Computed values

[transition-state theory on HSE06-D3(BJ)//r2SCAN+rVV10 with a ωB97M-V cluster correction] H-saturated Si(001)-(2×1) surface, reaction GaCH3(g) + H* → GaH(CH3)* (insertion in a surface bond) at a surface Ge atom next to Ge, 2.36 nm² cell (remark: not checked against measurements): decadic logarithm of the unimolecular rate constant (s⁻¹) for reaction of the adsorbed complex at 800 °C = 6.5, decadic logarithm of the unimolecular rate constant (s⁻¹) for reaction of the adsorbed complex at 1000 °C = 7.4
[transition-state theory on ωB97M-V//r2SCAN+rVV10] one-SH-one-H-per-dimer Ge(100)-(2×1) with all SH on the same side of the row, etch step (*Ge)2(*GeH)Ge(SH) + HF(g) + HF(g) → (*Ge)(*GeH)GeF(SH) + *GeH + HF(g) (HF breaking the Ge-Ge back bond, with a second HF as the proton's relay), at a site where one Ge atom starts bonded to S at 2.26, Ge at 2.45, Ge at 2.46, Ge at 2.50 Å, 1.28 nm² cell (remark: r2SCAN+rVV10 missed its lab check on barriers): common logarithm of the elementary-step rate constant in s⁻¹ at 25 °C, referenced to the adsorbed state = -13.6, common logarithm of the elementary-step rate constant in s⁻¹ at 250 °C, referenced to the adsorbed state = -2.2, common logarithm of the elementary-step rate constant in s⁻¹ at 600 °C, referenced to the adsorbed state = 3.8